Computed values

Task: estimate the B3PW91 result for CdZn7S7Se [P3m1].
Answer: calculated band gap E<sub>g</sub> 2.17 eV